| Compound | Space group | Case | Method | Remark | Work function [eV] | lab value |
|---|---|---|---|---|---|---|
| Hf2Co3Ge | - | (10-10) film, about 9 Å thick (on the ordered crystal's own axes), with Mn for the outermost Co | DFT-PBEsol | - | 4.14 | - |
| Rh4InSn6(001) | I-42m | d_slab = 9.7 Å | HISS | - | 4.81 | - |
| V4WRu(101) | P4/mmm | d_slab = 11.3 Å | DFT-PBEsol | - | 3.93 | - |
| Fe3PtNi2 | P4/mmm | (110) surface, 3.6 Å film | HSEsol | - | 4.56 | - |
| TaIrSi | Pnma | (001) surface, 7.3 Å film | DFT-PBEsol | - | 4.69 | - |
| Mo4GaGeC2(11-20) | P-6m2 | d_slab = 7.7 Å | r2SCAN+SOC | - | 4.26 | - |
| NbCu2 | - | (110) film, about 10 Å thick ({100} on the underlying cubic axes), with Ag for the outermost Cu | vdW-DF-cx | - | 4.73 | - |
| fcc Ir | Fm-3m | (311) surface, 6.9 Å film | r2SCAN+SOC | - | 5.29 | Ir (Fm-3m): work function = 5.67 eV (one particular crystal face) |
| Mg2LaAs2 | - | (10-11) surface slab, ≈10-Å-thick layer with the outermost As substituted by P, indices in the ordered crystal's lattice basis | DFT-HSE06 | - | 4.35 | - |
| WSnS4 | Pmmn | atomically thin sheet, 4-layer slab | DFT (LDA) | - | 6.06 | - |
| SrNbO3 | Pnma | (100) surface, 8.5 Å film | HISS | - | 2.69 | - |
| Pt6Cu5Sb | Immm | (001) surface, 17.8 Å film | DFT-r2SCAN | - | 5.11 | - |
| LaPtPdIn | - | (10-10) film, about 8 Å thick, with Ce for the outermost La | DFT-PBEsol | - | 3.67 | - |
| LuAg4(100) | I4/m | d_slab = 9.9 Å | r2SCAN+SOC | - | 4.08 | - |
| Ta3Pt4(110) | I4/mmm | d_slab = 7.1 Å | DFT-PBEsol | - | 4.83 | - |
| Cu7Zn2 | - | (10-10) surface slab, thickness ≈ 12 Å | HISS | doubtful | 4.56 | - |
| CaIrP | - | (100) surface slab, ≈8-Å-thick layer with the outermost Ca substituted by Ba, indices in the ordered crystal's lattice basis | DFT-PBEsol | doubtful | 2.79 | - |
| MgNiN | P4/mmm | (110) surface, 8.8 Å film | DFT-PBEsol | - | 4.12 | - |
| La2Zn3Al6 | P-62m | (10-10) surface, 6.7 Å film | DFT-r2SCAN | - | 3.68 | - |
| Ta3VN4(11-20) | P-6m2 | d_slab = 4.3 Å | SG4 | - | 3.93 | - |
| Rh2Ga5(001) | C2/c | d_slab = 7.1 Å | DFT-PBEsol | - | 4.36 | - |
| Ti4CuZn | - | (110) surface slab, thickness ≈ 10 Å | DFT-PBEsol | doubtful: the cells may be in different spin or electronic states, so their differences needn't come from the stated change | 4.07 | - |
| SrNi4In2(101) | I4/mcm | d_slab = 13.8 Å | DFT-HSE06 | - | 3.39 | - |
| ZrRu2Si2(100) | I4/mmm | d_slab = 8.1 Å | vdW-DF2 | - | 5.00 | - |